{"formula": "Cd₄OHS₃Cl", "sg": "P2₁/m", "xc": "r2SCAN+rVV10", "heat of formation [eV per atom]": -1.0}
{"formula": "W₄RuZn₃O₁₆", "sg": "P2/c", "xc": "r2SCAN+U", "heat of formation [eV per atom]": -2.0}